DFT results

formula & symmetry & system & experiment & functional & remark & calculated electronic band gap [eV] \\
\hline
indium monosulfide & Pnnm, orthorhombic & -3.6% biaxial strain in the (100) plane & unstrained InS (β, orthorhombic, Pnnm): band gap 2.07 eV (indirect) & HSE06 & doubtful: the result may owe much to the strain of another method's geometry & 2.78 \\
half-Heusler SnCuMg & - & - & - & BEEF-vdW & - & 0.00 \\